anatase TiO2 with 2 B for Ti and 1 O vacancy in 8 formula units, lowest arrangement found, stress-free, space group P1, the ideal anatase cell's axes a ≤ b | r2SCAN+rVV10 (remark: this method missed its lab check; the anatase cell is probably only metastable) | polar soft-mode frequency ω<sub>SM</sub> along a: 113 1/cm | frequency of the b-polarised soft phonon: 284 1/cm | soft-mode frequency ω<sub>s</sub> in the c direction: 445 1/cm | soft-mode fraction of the ionic dielectric constant along a: 0.11 | soft-mode share of the b-axis lattice permittivity: 0.13 | proportion of the ionic dielectric response along c arising from the soft phonon: 0.15
zinc-blende SiGe in F-43m, vacancy of Ge next to a vacancy of Si, an ordered alloy, charge -1, spin 1/2, about C1 symmetry, nucleus: Si with 3 Ge at 2.47 to 2.61 Å and 2 Si at 2.78 to 2.82 Å, 4.41 Å from the atom with the most spin | r2SCAN on HSE06 geometries (remark: the ground state is unsure; sensitive to the k-mesh) | Voronoi atomic spin population ρ: 0.025 electrons
amorphous In-Ga-Zn oxide (In:Ga:Zn = 2:1:2), In atom (neighbours O at 2.04, 2.06, 2.16 and 2.27 Å; H at 1.80 Å; nearest metal Zn at 2.78 Å; 1.8 Å from the defect) at interstitial H (charge -1; as H on metal; nearest metals In at 1.8 Å, Zn at 1.8 Å, In at 3.0 Å, Zn at 3.1 Å and Zn at 3.2 Å) | HSE06 ΔSCF on r2SCAN geometries (remark: not checked against measurements; a learned potential made the glass; usually not the lowest form at this charge; without the cell's charged background, about 0.2 eV higher per unit of positive charge) | In 3d XPS binding energy shift vs. the mean over In atoms in the defect-free film: -0.48 eV
organosilicate glass (SiCOH) with CH3/Si = 2/3 (Si<sub>27</sub>C<sub>18</sub>O<sub>45</sub>H<sub>54</sub> model), reaction Si-O + H2O → Si-OH + H-O of one molecule with one Si-O bond, product structure from scission of a representative 1.61 Å bond in a 145° Si–O–Si bridge, target Si originally bound to 4 O, departing O to 2 Si | r2SCAN+rVV10 (remark: the glass is a bond-switching model) | net Bader charge of the silicon atom under attack: 3.25 e | net atomic charge of the leaving O from Bader analysis: -1.46 e | partial charge (Bader) on the molecule's O: -1.50 e | net Bader charge on the transferring H: 0.66 e
AlN (aluminum nitride), magnesium-vacancy pair (Mg<sub>Al</sub>–V<sub>N</sub>), most stable geometry for each charge state | DFT (r2SCAN) (remark: not checked against measurements) | V<sub>rel</sub> (q = +2, E<sub>F</sub> = VBM): 11.4 Å^3 | V<sub>rel</sub> (q = +2, E<sub>F</sub> = CBM): 24.9 Å^3 | gradient of formation energy against tensile biaxial strain, (001) plane, charge +2, p-type limit (E<sub>F</sub> at VBM): -81 meV/% | lowest slope of formation energy vs. tensile strain among defect orientations, uniaxial stress along [100], charge +2, Fermi level at the valence band maximum: -46 meV/% | maximum strain derivative of the defect formation energy over orientations, uniaxial tension along [100], charge state +2, Fermi level at the VBM: -21 meV/%
the gas-phase insertion WOF4 + SiCl2 → WO(SiCl2F)F3 | transition-state theory with Eckart tunneling on ωB97M-V//ωB97X-D3(BJ) (remark: this method missed its lab check on rates; overstated, as the saddle lies below the reactants; may be far slower at low pressure) | log10 of the high-pressure-limit rate constant (cm³ molecule⁻¹ s⁻¹) at 100 °C: -13.7 | log10 of the high-pressure-limit rate constant (cm³ molecule⁻¹ s⁻¹) at 200 °C: -13.9 | log10 of the high-pressure-limit rate constant (cm³ molecule⁻¹ s⁻¹) at 300 °C: -14.0 | log10 of the high-pressure-limit rate constant (cm³ molecule⁻¹ s⁻¹) at 400 °C: -14.1
gaseous GaMeF2, name: difluoro(methyl)gallium | B2GP-PLYP-D3(BJ)//ωB97X-D3(BJ) | vertical ionization energy: 12.24 eV
an adlayer of CH3 on Si-terminated CoSi2(111), 1.12 nm² cell | r2SCAN+rVV10//rev-vdW-DF2 (remark: not checked against measurements; the surface itself rearranges; the thin slab's top layer has slid) | average E<sub>ads</sub> at 8.1 adsorbates/nm², negative for exothermic adsorption: -2.48 eV | average E<sub>ads</sub> at 9.0 adsorbates/nm², negative for exothermic adsorption: -2.25 eV | average E<sub>ads</sub> at 9.9 adsorbates/nm², negative for exothermic adsorption: -2.06 eV
α-cristobalite SiO<sub>2</sub>(101) with single silanols (one OH per surface Si) at 4.9 per nm², reaction O-AlMeCl* + H2O → O-AlCl(OH)* + CH4 (co-reactant's ligand exchange; following O-H* + AlMe2Cl → O-AlMeCl* + CH4; the grafted Al is bonded to one O and one OH of the surface), surface cell area 1.63 nm² | HSE06-D3(BJ)//r2SCAN+rVV10 (remark: not checked against measurements) | energy of adsorption before reaction, with negative values for bound states: -1.10 eV | reaction energy from separated reactants to separated products: -1.37 eV | energy of reaction from isolated reactants to isolated products, at the best site identified: -1.55 eV | reaction energy to the adsorbed product state, referenced to the separated reactants, before desorption: -1.55 eV | energy of desorption of the gaseous product: 0.17 eV
bare tetragonal SrTiO3(001), SrO-ended, surface Sr atom (bonded to 8 O; 0.2 Å below the surface's top heavy atom; one of 8 alike) | HSE06 ΔSCF on r2SCAN+rVV10 geometries (remark: its lab check passed, but had no case like this; the real surface's full reconstruction is left out; its calibration, in a metal, may not carry over) | Sr 3d5/2 binding energy (referenced to the vacuum level, calibrated to one measured line): 136.50 eV
the aqueous cleavage of the Si-C bond of Si(OH)3-C(SiH3)3 (a cluster model of SiC or SiCO) by acid hydrolysis with H3O⁺, 3 further explicit waters, etchant at 1 mol/L, associative path | LC-ωPBE-D3(BJ)/SMD//B3LYP-D4 (remark: this method missed its lab check; the change with temperature is unreliable; probably too high, as the hydronium must stay beside the bond) | log10 of the reaction rate per bond in 1/s from the Eyring equation at 80 °C with 1 M etchant: -16.5 | log10 of the reaction rate per bond in 1/s from the Eyring equation at 160 °C with 1 M etchant: -13.1
gas-phase reaction La(allyl)3 → La(allyl)2 + allyl | CCSD(T)//PBE0-D3(BJ) (remark: not checked against measurements; the program warned about an electronic state) | ΔH<sub>diss</sub>(298 K) of the bond: 296.8 kJ/mol